Computed values

amorphous SiO₂ sandwiched between TiN(001) electrodes with 1.7 additional O atoms/nm², Si atom (bonded to 1 H at 1.50 Å and 3 O at 1.60 to 1.71 Å; bonded to the added H; 2.6 Å into the amorphous SiO2 from the electrode's outer plane) at H on O's site (2.0 Å into the amorphous SiO2 from the electrode's outer plane) in a stack; PBEsol ΔSCF on r2SCAN geometries (remark: atoms' shifts narrowly missed their lab check; one small model of the interface; the oxide's binding energies are probably too high); core-level Si 2p binding energy (from the Fermi level, calibrated to one measured line) 102.62 eV
TiN(001)/monoclinic HfO₂(010)/TiN(001) capacitor, added Si atom (bonded to 1 O at 1.68 Å and 3 N at 1.78 to 1.88 Å; 0.5 Å outside the electrode's outer plane) at Si on Ti's site (0.5 Å outside the electrode's outer plane) in a stack; r2SCAN ΔSCF (remark: atoms' shifts narrowly missed their lab check; one small model of the interface; the stack has a lower, rebuilt form; the oxide's binding energies are probably too high); core-level Si 2p binding energy (from the Fermi level, calibrated to one measured line) 101.92 eV